First-principles data

monoclinic HfO2 in P2_1/c, zirconium–vacancy defect pair (Zr_Hf–Vac_O), on the O site with 3 Hf neighbours at a mean 2.08 Å, net spin 0 μB at charge +2 and 1 μB at charge +1 by DD-r²SCAN → generalized coordinate change ΔQ, charge states +2/+1 3.21 amu^½ Å, maximum atomic displacement between charge states +2 and +1 0.21 Å